Task: estimate the r²SCAN result for an O atom (bonded to 3 In; 2.94 Å from the defect) at an O vacancy (charge 0; the missing O was bonded to 2 In and 1 Ga; nearest metals In at 1.6 Å, Ga at 1.7 Å, In at 2.6 Å, In at 3.3 Å and In at 3.6 Å) in non-crystalline In-Ga oxide of metal composition In:Ga = 2:1 (remark: not checked against measurements; a learned potential made the glass; with the core hole its sign may differ).
Answer: O 1s XPS binding energy shift (initial-state approximation) referenced to the mean of all O sites in the defect-free film 0.10 eV and initial-state oxygen 1s core-electron binding energy minus that of the same atom without the defect 0.19 eV

Q: What does r2SCAN+rVV10//rev-vdW-DF2 give for surface reaction Al(C$_{2}$H$_{5}$)$_{2}$F* → Al(C$_{2}$H$_{5}$)F* + C$_{2}$H$_{5}$* over Al-terminated D0_23-ZrAl$_{3}$(110) (remark: this method puts whole depositions too far uphill)?
A: The surface reaction energy ΔE, each adsorbate in its own cell is 0.06 eV.

Q: What does HSE06 ΔSCF on r2SCAN+rVV10 geometries give for an O atom (in C13H17O4Zr; bonded to C and Zr; accepting 2 H bonds from O) of the adsorbed product of the step O-Zr(MeCp)2(OMe)* + O3 → O-Zr(MeCp)(OMe)(MeCpO3)* (earlier: Zr(MeCp)2Me(OMe) binds at O-H and loses Me as CH4) on α-cristobalite SiO2(101) with 4.9 single silanols per nm² (coverage 0.61 per nm²) (remark: its lab check passed, but had no case like this; the product may have lower forms)?
A: The O 1s binding energy (referenced to the vacuum level of the adsorbate-free surface, calibrated to one measured line) is 537.73 eV and the binding energy offset of the oxygen 1s photoemission peak from the substrate's own peak is -0.22 eV.

Task: estimate the DD-PBE0 result for oxygen vacancy (V_O) in amorphous indium hafnium oxide with In:Hf = 5:1 (mean over sites, Fermi level at the conduction band minimum, against ½O$_{2}$) (remark: a learned potential made the glass; not checked against measurements).
Answer: defect formation energy, q = +2 3.18 eV

Task: estimate the PBEsol on HSE06 geometries result for substitutional chromium on the zirconium site (CrZr) in monoclinic zirconium(IV) oxide (P2$_{1}$/c) (charge +1, spin 1/2, about C1 symmetry, nucleus: Zr with 7 O at 2.03 to 2.30 Å, 3.13 Å from the atom with the most spin).
Answer: atomic spin population (Voronoi partitioning) 0.007 electrons

Q: What does rev-vdW-DF2 give for H(ads) on Ir(211) carrying 2.2 preadsorbed hfac ligands per square nanometre (1.82 nm² cell, hfac: hexafluoroacetylacetonate)?
A: The d$_{min}$(H–Ir), adsorbate H to surface Ir is 1.75 Å.

Q: What does HSE06 give for a selenium–nitrogen defect pair (SeSi–NSi) in diamond cubic elemental silicon (charge 0, spin 1/2, about C3v symmetry, nucleus: Si with 4 Si at 2.35 to 2.41 Å, 5.91 Å from the atom with the most spin, mean of 6 alike) (remark: the cell is far too small for this state; sensitive to the k-mesh)?
A: The atomic spin population (Voronoi partitioning) is 0.007 electrons, the PAW-sphere s spin population of the atom is 0.002 electrons and the spin-up minus spin-down p occupation in the atom's PAW sphere is 0.001 electrons.

Task: estimate the LDA result for (Mg, Mo) co-doped layered hexagonal GaN with 6.25% Mg and 2.08% Mo on the cation sites, layers held flat (σ = 0, single SQS configuration, Ga$_{44}$Mg$_{3}$MoN$_{48}$) (remark: not checked against measurements).
Answer: energy relative to the wurtzite phase 405.1 meV per formula unit

Q: What does PBEsol give for In_5 on hydroxylated m-HfO$_{2}$($\bar{1}$11) (2.3 terminal and 2.3 bridging OH groups per nm²) (lowest-energy isomer identified, without surface reaction) (remark: the same calculation in r2SCAN+rVV10 missed its lab check)?
A: The energy gain per atom on clustering of isolated adatoms (positive if clustering is favorable) is 0.47 eV, the binding energy of one atom to the rest of the adsorbed cluster, relative to an isolated adatom (positive if bound) is 0.72 eV, the energy released per atom on forming the adsorbed cluster from free gas-phase atoms (positive if exothermic) is 1.88 eV and the energy required to break up into separate 3- and 2-atom clusters on the surface is 0.94 eV.

Task: estimate the r2SCAN with HSE06 band edges result for a boron interstitial defect (B$_{i}$) in bixbyite yttrium sesquioxide (remark: a lower state may be missing; the host's gap may be too narrow).
Answer: ε(−2/0) − E$_{v}$ 4.92 eV and E$_{c}$ − ε(−2/0) 0.74 eV

Task: estimate the r2SCAN molecular dynamics result for the recoil ejection of Br from the surface of clean Cu(110) surface after addition of 2.8 Br/nm² (topmost Br, bonded to 2 Cu atoms of the slab, initial velocity along the outward normal, 0.72 nm² supercell, T = 0 K) (remark: this method missed its lab check on differences between elements' cohesive energies; from the kinematics of one elastic head-on hit from behind, so not a sputtering threshold).
Answer: min. He ion impact energy for threshold recoil 20.8 eV, min. Ne ion impact energy for threshold recoil 5.88 eV, min. Ar ion impact energy for threshold recoil 4.26 eV, min. Kr ion impact energy for threshold recoil 3.79 eV, min. Xe ion impact energy for threshold recoil 4.02 eV and electron beam energy at the knock-on threshold 123 keV

Q: What does RPBE give for an unsaturated bond on a Si atom bonded to three other Si atoms, close to the interface of SiO$_{2}$ on Si(001) (0.7 Å into the Si from interface 2, total charge 0, reaction: Si-F + H2O → Si-OH + HF) (remark: one path at one site in one model; not checked against measurements)?
A: The barrier for the forward reaction is 1.03 eV, the reverse energy barrier is 0.84 eV and the reaction energy, ΔE is 0.19 eV.

Task: estimate the RPBE//r2SCAN+rVV10 result for the reaction PH3(g) + Cl* → PH2* + HCl(g) (exchange with a surface group; the molecule's H atom bonds to the surface group's Cl atom, and the rest of the molecule stays on the surface) at a surface In atom on otherwise clean (110)-oriented InSb surface (H bonded to a neighbouring Sb, A = 1.80 nm² per cell) (remark: not checked against measurements; the barrier may be largely the molecule's release from another site; the saddle may be that of another motion).
Answer: E$_{a}$ from the adsorbed state 1.16 eV, apparent barrier referenced to separated reactants 0.92 eV, E$_{b}$,rev referenced to the adsorbed products 0.03 eV and overall kinetic barrier for reaction and desorption (largest cumulative climb between any state and a later one) 1.21 eV

Task: estimate the RPBE on rescaled r2SCAN geometries result for an unsupported Ø 0.63 nm nanowire with [100] axial orientation, made of ditantalum silicide (Ta$_{2}$Si) (I4/mcm) (12 atoms per unit cell, composition Ta$_{8}$Si$_{4}$).
Answer: g(E$_{F}$), electronic density of states per atom at the Fermi level 0.545 states/(eV atom)

Task: estimate the rev-vdW-DF2 result for N2H4 adsorbed on Rh(111) precovered with 9.9 CO per nm² (1.01 nm² cell).
Answer: d$_{min}$(N–Rh), adsorbate N to surface Rh 2.15 Å, longest intra-adsorbate N-H bond length 1.04 Å and intra-adsorbate N–N bond length 1.46 Å

Task: estimate the r2SCAN+rVV10 result for the reaction AsH3(g) → AsH2* + H* (dissociative adsorption; AsH2 goes to the Ge atom and H to the Sn atom) at the two atoms of one dimer (bare Ge and bare Sn) on otherwise H-passivated Ge(001)-2×1 surface (lateral cell area of 2.56 nm²) (remark: this method missed its lab check on barriers; a lower path may exist).
Answer: E$_{a}$ from the adsorbed state 0.79 eV, apparent barrier referenced to separated reactants -0.01 eV and barrier for the reverse reaction 1.54 eV

Q: What does ωB97M-V//ωB97X-D3(BJ) give for MoI$_{4}$ + H$_{2}$O → MoH(OH)I$_{4}$ (gas phase, oxidative addition) (remark: this method missed its lab check on transition metals' reaction enthalpies)?
A: The ΔH$_{rxn}$ at 298 K is 122.7 kJ/mol, the reaction Gibbs energy Δ$_{r}$G at 100 °C and 1 bar is 176.8 kJ/mol, the reaction Gibbs energy Δ$_{r}$G at 200 °C and 1 bar is 190.9 kJ/mol, the reaction Gibbs energy Δ$_{r}$G at 300 °C and 1 bar is 204.7 kJ/mol and the reaction Gibbs energy Δ$_{r}$G at 400 °C and 1 bar is 218.4 kJ/mol.

Task: estimate the r2SCAN on HSE06 geometries result for Hf on Al's site next to a vacancy of Al in wurtzite AlN (P63mc) (charge -1, spin 1/2, about C1 symmetry, nucleus: Al with 4 N at 1.87 to 1.90 Å, 1.87 Å from the atom with the most spin) (remark: the sign means little, as η is near 1).
Answer: aluminum-27 nuclear quadrupole coupling eQV_zz/h 3.66 MHz

Q: What does PBE0-D3(BJ)/SMD//B3LYP-D4 with 12 explicit outer waters give for the aqueous equilibrium [Mg(C2HO4)(H2O)4]⁺ ⇌ [Mg(C2O4)(H2O)4] + H⁺ (ligand, in any protonation state: oxalate) (remark: the same calculation in ωB97M-V/SMD missed its lab check; the method's mean absolute error on like measurements is 2.2 log units)?
A: The negative base-10 logarithm of the acid dissociation constant at 25 °C is -1.1.

Task: estimate the optB88-vdW//rev-vdW-DF2 result for WOF$_{4}$ adsorbed on the W-precovered (18.5 nm⁻²), Si-terminated (112) surface of tetragonal WSi$_{2}$ (lateral cell area: 1.24 nm²) (remark: the same calculation in rev-vdW-DF2 missed its lab check on clean surfaces; an adsorbed state may be short-lived; it may split as it lands; the layer is metastable; it binds differently on the clean surface).
Answer: change in E$_{ads}$ with respect to the pristine surface (positive = less strongly bound) -4.79 eV

Q: What does PBEsol on HSE06 geometries give for substitutional antimony on the gallium site (SbGa) in zinc blende gallium monophosphide (charge -1, spin 1/2, about C3v symmetry, nucleus: Ga with 4 P at 2.35 to 2.37 Å, 3.29 Å from the atom with the most spin, mean of 3 alike) (remark: the isotropic part lacks core polarization)?
A: The A$_{iso}$(⁶⁹Ga) is -12.3 MHz and the ⁶⁹Ga anisotropic hyperfine parameter b (A∥ = a + 2b) is 2.10 MHz.

Task: estimate the r2SCAN+rVV10 result for a free-standing (111) slab of polar orthorhombic (Pca21) HfO$_{2}$ with 6 cation layers (polarization along c, 1 OH⁻ added on the face P points toward and 1 H⁺ on the face it points away from, 2 Y replacing Hf with 1 O vacancy per 45 Å² cell, dopants in the first cation layer of the face P points toward) (remark: not checked against measurements; includes a lasting rearrangement of the host).
Answer: site-averaged yttrium effective coordination number 6.0, average length of the bonds formed by yttrium 2.296 Å, average q$_{Bader}$(Y) 2.25 e, shortest interatomic distance d(Y–Y) 3.48 Å, minimum distance r$_{min}$ from Y to the O vacancy site 3.42 Å and average change in bond vectors far from the dopants 0.00 Å

Task: estimate the r2SCAN+rVV10 result for a gain peak (mostly the Ge-H stretch of GeH bonded to B and two Ge) in the infrared difference spectrum (after less before, reacting groups only, field normal to the surface, 20 cm-1 line width) of the step BH3(g) → BH2* + H* (at the two atoms of one dimer (bare Ge and bare Ge)) on adsorbate-free Ge(001)-(2x1) (A$_{cell}$ = 2.6 nm²) (remark: other bonds also changed, which the equation doesn't show; the product may have lower forms).
Answer: harmonic frequency 1993 cm^-1

Task: estimate the HSE06 on r2SCAN geometries result for an O atom (bonded to 2 In and 1 Ga; 3.93 Å from the defect) at interstitial H (charge -1; as H on metal; nearest metals In at 1.8 Å, Ga at 2.9 Å, Ga at 3.0 Å, Ga at 3.2 Å and Ga at 3.3 Å) in amorphous In-Ga oxide (In:Ga = 1:1) (remark: such values missed their lab check; a learned potential made the glass; usually not the lowest form at this charge).
Answer: oxygen-17 quadrupolar coupling C_Q 2.76 MHz